DFT results

With PBEsol with a finer k-mesh on r2SCAN+rVV10 geometries, we obtain for a short-circuited Pt(111)/Hf0.5Zr0.5O2(111)/Pt(111) capacitor with the film in the ferroelectric Pca2_1 phase (6 cation planes thick, ordered alloy, fcc Pt strained to fit the film, abrupt single-domain model, polarization counted from cubic fluorite, with 1/2 N added for each outermost cation at its top interface, at the bottom electrode) (remark: the same calculation in r2SCAN+rVV10 missed its lab check; an electrode reconstructed; includes any change in the interface's bonding) a change in the electron barrier on polarization switching (pointing away from the electrode minus toward it) of -0.03 eV.

With PBEsol with a finer k-mesh on r2SCAN+rVV10 geometries, we obtain for a zero-bias MIM junction of FE Hf0.5Zr0.5O2(001) (Pca2_1) with W(110) on both sides (8 cation planes thick, ordered alloy, bcc W strained to fit the film, abrupt single-domain model, polarization counted from cubic fluorite, with 1/6 O added for each outermost cation at its top interface, at the bottom electrode) (remark: the same calculation in r2SCAN+rVV10 missed its lab check; includes any change in the interface's bonding) a change in the electron barrier on polarization switching (pointing away from the electrode minus toward it) of -0.42 eV.

Calculations on an orthorhombic (Pca2_1) Hf0.5Zr0.5O2(001) ferroelectric capacitor with N-terminated TiN(111) electrodes at zero bias (8 cation planes thick, ordered alloy, rock-salt TiN strained to fit the film, abrupt single-domain model, polarization counted from cubic fluorite, with 1 O removed for each outermost cation at its top interface, at the top electrode) with r2SCAN+rVV10 (remark: this method missed its lab check; an electrode reconstructed; includes any change in the interface's bonding) yield a change in the electron barrier on polarization switching (pointing away from the electrode minus toward it) of 1.69 eV and an effective screening length of 0.123 Å.